{"formula": "the reaction RhCl(CO)2* + O* → RhCl(CO)* + CO2* on Rh(100)", "xc": "rev-vdW-DF2", "remark": "this method puts whole depositions too far uphill", "reaction energy with each species adsorbed separately [eV]": 0.33}
{"formula": "α-quartz SiO2(10-10) with 7.6 vicinal silanols per nm²", "case": "etch step (*O)SiF3 + HF(g) → *OH + SiF4(g) (HF breaking the last Si-O back bond, with a neighbouring group of the surface as the proton's relay; once the site has reacted with 2 HF), supercell cross-section 1.31 nm²", "xc": "rev-vdW-DF2//r²SCAN+rVV10", "remark": "not checked against measurements; other bonds change too", "E_rxn (non-interacting products minus non-interacting reactants) [eV]": -0.03, "reaction energy from separated reactants to adsorbed products [eV]": -0.29}